Computed values

formula & system & method & remark & mean initial-state Sn 3d binding energy shift of 2 atoms at 3.1 Å from the defect centre, relative to the pristine crystal [eV] & mean initial-state Sn 3d binding energy shift of 3 atoms at 3.7 Å from the defect centre, relative to the pristine crystal [eV] \\
\hline
tetragonal rutile stannic oxide & substitutional Al impurity at the Sn site, charge -1 & DFT (r2SCAN) & such values missed their lab check, which had only other elements & -0.39 & -0.33 \\